Simulation summary

Calculations on orthorhombic Cs5CuGe2S8 (Immm) with HSE yield a calculated least direct gap of 1.39 eV and a calculated band gap with spin-orbit coupling of 1.38 eV.